First-principles data

[vdW-DF] (010)-oriented NbW3Mo8 surface (space group Cmmm, No. 65), 9.4 Å film (remark: doubtful: it includes the strain energy of another functional's geometry): surface energy per unit area = 3.3 J m⁻²
[SG4] (100)-oriented LaRuGe3 surface (space group I4mm, No. 107), 6.6 Å film: vacuum work function = 3.9 eV
[DFT-PBEsol] (100)-oriented ordered CdSe0.6Te0.4 surface (space group I-4m2, No. 119), 8.8 Å film: electron affinity = 4.2 eV
[PBEsol+SOC] Mg2Sc2Co (space group I4/mmm, No. 139): total magnetic moment per atom = 0.1 μ_B/atom
[DFT (LDA)] Hf3ZrS4Te4 (space group Pm, No. 6), ultrathin sheet, 2 layers (remark: doubtful): vacuum work function = 5.2 eV
[DFT-HSE06] spinel magnesium indium selenide, antimony incorporated on the selenium sublattice, 3.12% Sb: total spin magnetic moment of the cell = 1 μ_B, highest spin moment of any atom = 0.369 μ_B
[rVV10] SnPtS2Te2 (space group Pm, No. 6), selenium incorporated on the tellurium sublattice (next to 1 Pt and 2 Sn), 25% Se (remark: doubtful: it relaxed to a cell whose proportions differ from the given one's by over 8%): electronic density of states near the Fermi level (within about 0.4 eV) = 0.217 states/eV per atom
[DFT-r2SCAN] (100)-oriented ThRuSi3 surface (space group I4mm, No. 107), 6.3 Å film: calculated VBM–CBM gap = 0.0 eV